Computed values

Calculations on MoO2Cl2 adsorbed on Mo(321) with an Al precoverage of 5.4 nm⁻² (lateral cell area: 1.11 nm²) with rev-vdW-DF2 (remark: it may split as it lands) yield a shortest molybdenum-molybdenum bond from adsorbate to surface of 2.60 Å, a d_min(Mo–Al), adsorbate Mo to surface Al of 2.77 Å, a d_min(Cl–Mo), adsorbate Cl to surface Mo of 2.49 Å, a d_min(O–Al), adsorbate O to surface Al of 1.83 Å, a d_min(O–Mo), adsorbate O to surface Mo of 2.39 Å and a length of the longest Mo-Cl bond within the adsorbed species of 2.50 Å.